Computed values

NbSi3C4 in R3m / DFT-PBEsol / density of states within about 0.2 eV of the Fermi level 0.393 states/eV per atom
rock-salt ZrN in Fm-3m / DFT-PBEsol / density of states within about 0.2 eV of the Fermi level 0.326 states/eV per atom / mean Fermi velocity 10.38 10⁵ m/s
TaMoC2(11-20) slab in P-6m2, 7.4 Å slab / DFT-PBEsol / density of states within about 0.2 eV of the Fermi level 0.612 states/eV per atom
ZrTiSi2, (100)-oriented slab, ≈7-Å-thick layer, indices in the ordered crystal's lattice basis / DFT-PBE / density of states within about 0.2 eV of the Fermi level 0.604 states/eV per atom
Cu2InAl3 in Fmm2 / rVV10 / density of states within about 0.2 eV of the Fermi level 0.352 states/eV per atom
TaS2 (tantalum(IV) sulfide) in R-3m, ultrathin sheet, 1 monolayer / vdW-DF-cx / density of states within about 0.2 eV of the Fermi level 0.502 states/eV per atom
AuCuSn2 in Imm2 / DFT-PBEsol / density of states within about 0.2 eV of the Fermi level 0.310 states/eV per atom
rhombohedral elemental antimony(0001) slab in R-3m, 7.4 Å slab / DFT (LDA) (remark: doubtful: the k-mesh, or the interpolation on it, may be too coarse) / density of states within about 0.2 eV of the Fermi level 0.111 states/eV per atom